{"compound": "orthorhombic ordered Ta0.5Nb0.5P", "space_group": "Imm2", "system": "uniaxial strain ∥ [100]: -0.5%", "method": "DFT-PBE", "energy relative to the unstrained structure [meV/atom]": 0.345, "σ_uniaxial (tensile > 0) [GPa]": -1.231}
{"compound": "tetragonal Ba2MnCrO6", "space_group": "P4/mmm", "method": "DFT-PBEsol", "remark": "not the ground state", "average volume per atom [A^3/atom]": 12}